| Crystal | Case | Functional | Remark | Result |
|---|---|---|---|---|
| amorphous In-Ga-Zn-O (In:Ga:Zn = 4:1:1) | O atom (bonded to 4 In; 2.76 Å from the defect) at an O vacancy holding two H (charge 0; as two H on metals; the missing O was bonded to 4 In; nearest metals In at 2.2 Å, In at 2.2 Å, In at 2.2 Å, In at 2.3 Å and In at 3.7 Å) | r2SCAN | such values missed their lab check; a learned potential made the glass; includes a lasting rearrangement of the glass | nuclear quadrupole coupling constant C_Q of ¹⁷O -2.82 MHz; electric field gradient asymmetry parameter 0.80 |
| low-density a-InGaZnO₄ model with ρ = 5.53 g·cm⁻³ | O atom (bonded to 1 In and 2 Ga at 1.80 to 2.17 Å), quenched, defect-free, sample ID 5 | LAK on r²SCAN geometries | such values missed their lab check; a learned potential made the glass | nuclear quadrupole coupling constant C_Q of ¹⁷O 4.73 MHz |
| amorphous ternary oxide containing indium and gallium in a mole ratio of 1 to 2 | O atom (bonded to 1 In and 2 Ga; 3.06 Å from the defect) at interstitial H (charge -1; as a hydroxyl; nearest metals Ga at 2.3 Å, Ga at 2.5 Å, In at 2.7 Å, Ga at 2.9 Å and In at 3.1 Å) | r2SCAN | such values missed their lab check; a learned potential made the glass; metals trap two of the electrons, and in HSE06 such forms are almost never as stable as charge +1 | nuclear quadrupole coupling constant C_Q of ¹⁷O 5.05 MHz; electric field gradient asymmetry parameter 0.71 |
| amorphous ternary oxide containing indium and zinc in a mole ratio of 2 to 1 | O atom (bonded to 1 In and 3 Zn at 2.00 to 2.20 Å), quenched, defect-free, sample ID 2 | r2SCAN | such values missed their lab check; a learned potential made the glass | nuclear quadrupole coupling constant C_Q of ¹⁷O -2.84 MHz; electric field gradient asymmetry parameter 0.17 |
| amorphous In-Ga-Zn-O (In:Ga:Zn = 2:1:2) | O atom (bonded to 2 Ga and 1 Zn; 3.61 Å from the defect) at an O vacancy (charge +2; the missing O was bonded to 1 In and 2 Ga; nearest metals Ga at 2.6 Å, In at 2.7 Å, Ga at 2.8 Å, Zn at 3.3 Å and Ga at 3.3 Å) | r2SCAN | such values missed their lab check; a learned potential made the glass | nuclear quadrupole coupling constant C_Q of ¹⁷O 4.37 MHz; electric field gradient asymmetry parameter 0.41 |
| amorphous In-Ga-Zn-O (In:Ga:Zn = 2:2:1) | O atom (bonded to 1 In and 2 Ga at 1.85 to 2.15 Å), quenched, defect-free, sample ID 5 | LAK on r²SCAN geometries | such values missed their lab check; a learned potential made the glass | nuclear quadrupole coupling constant C_Q of ¹⁷O 5.13 MHz |
| amorphous In-Zn oxide (In:Zn = 1:1) | O atom (of a hydroxyl; neighbours Zn at 2.02 Å (which has 4 O), In at 2.19 Å (6 O); H at 0.993 Å; 0.99 Å from the defect) at interstitial H (charge -1; as a hydroxyl; nearest metals Zn at 2.5 Å, Zn at 2.5 Å, Zn at 2.6 Å, In at 2.6 Å and In at 2.6 Å) | LAK on r²SCAN geometries | such values missed their lab check; a learned potential made the glass; metals trap two of the electrons, and in HSE06 such forms are almost never as stable as charge +1 | nuclear quadrupole coupling constant C_Q of ¹⁷O -5.89 MHz; electric field gradient asymmetry parameter 0.47 |
| amorphous In-Ga-Zn-O (In:Ga:Zn = 1:1:2) | O atom (bonded to 2 In and 1 Zn at 1.95 to 2.18 Å), quenched, defect-free, sample ID 5 | LAK on r²SCAN geometries | such values missed their lab check; a learned potential made the glass | nuclear quadrupole coupling constant C_Q of ¹⁷O 4.37 MHz |
| amorphous In-Ga-Zn-O (In:Ga:Zn = 5:1:3) | O atom (bonded to 4 In; 3.89 Å from the defect) at an O vacancy holding one H (charge +1; as H on metal; the missing O was bonded to 3 In and 1 Zn; nearest metals In at 2.0 Å, In at 2.2 Å, Zn at 2.2 Å, In at 2.7 Å and In at 3.5 Å) | LAK on r²SCAN geometries | such values missed their lab check; a learned potential made the glass | nuclear quadrupole coupling constant C_Q of ¹⁷O 0.92 MHz |
| amorphous In-Ga-Zn-O (In:Ga:Zn = 1:3:2) | O atom (bonded to 1 In and 2 Ga; 2.94 Å from the defect) at an O vacancy holding two H (charge 0; as two H on metals; the missing O was bonded to 2 In, 1 Ga and 1 Zn; nearest metals In at 1.6 Å, Ga at 1.8 Å, Zn at 2.7 Å, In at 3.3 Å and Ga at 3.8 Å) | r2SCAN | such values missed their lab check; a learned potential made the glass; the structure isn't a minimum in HSE06; includes a lasting rearrangement of the glass | nuclear quadrupole coupling constant C_Q of ¹⁷O 4.37 MHz; electric field gradient asymmetry parameter 0.44 |
| amorphous ternary oxide containing gallium and zinc in a mole ratio of 1 to 1 | O atom (bonded to 1 Ga and 3 Zn; 3.98 Å from the defect) at an O vacancy holding one H (charge +1; as H on metal; the missing O was bonded to 1 Ga and 3 Zn; nearest metals Zn at 1.7 Å, Zn at 1.8 Å, Zn at 2.6 Å, Ga at 3.2 Å and Ga at 3.2 Å) | LAK on r²SCAN geometries | such values missed their lab check; a learned potential made the glass; includes a lasting rearrangement of the glass | nuclear quadrupole coupling constant C_Q of ¹⁷O 2.14 MHz |
| amorphous In-Ga-Zn-O (In:Ga:Zn = 2:1:1) | O atom (bonded to 3 In at 2.07 to 2.20 Å), quenched, defect-free, sample ID 5 | r²SCAN with semicore states | such values missed their lab check; a learned potential made the glass | nuclear quadrupole coupling constant C_Q of ¹⁷O 4.12 MHz |
| amorphous ternary oxide containing indium and zinc in a mole ratio of 1 to 5 | O atom (bonded to 4 Zn; 3.39 Å from the defect) at an O vacancy (charge 0; the missing O was bonded to 1 In and 4 Zn; nearest metals Zn at 1.7 Å, Zn at 1.7 Å, In at 2.3 Å, Zn at 2.3 Å and Zn at 2.4 Å) | r2SCAN | such values missed their lab check; a learned potential made the glass; it may ionize in a larger cell | nuclear quadrupole coupling constant C_Q of ¹⁷O -2.86 MHz; electric field gradient asymmetry parameter 0.37 |
| amorphous In-Ga-Zn-O (In:Ga:Zn = 1:3:6) | O atom (bonded to 1 Ga and 2 Zn; 2.60 Å from the defect) at interstitial H (charge -1; as H on metal; nearest metals Ga at 1.6 Å, Zn at 1.9 Å, Zn at 2.6 Å, Ga at 2.7 Å and Ga at 3.1 Å) | r2SCAN | such values missed their lab check; a learned potential made the glass; usually not the lowest form at this charge | nuclear quadrupole coupling constant C_Q of ¹⁷O 3.10 MHz; electric field gradient asymmetry parameter 0.35 |
| amorphous In-Ga-Zn-O (In:Ga:Zn = 1:2:1) | O atom (bonded to 1 Ga and 2 Zn at 1.87 to 1.94 Å), quenched, defect-free, sample ID 4 | HSE06 on r²SCAN geometries | such values missed their lab check; a learned potential made the glass | nuclear quadrupole coupling constant C_Q of ¹⁷O 3.34 MHz |
| amorphous In-Ga-Zn oxide (In:Ga:Zn = 1:1:4) | O atom (bonded to 1 In and 3 Zn at 1.91 to 2.25 Å), defect-free, quenched sample 2 | r2SCAN | such values missed their lab check; a learned potential made the glass; the sign means little, as η is near 1 | nuclear quadrupole coupling constant C_Q of ¹⁷O 0.83 MHz; electric field gradient asymmetry parameter 0.95 |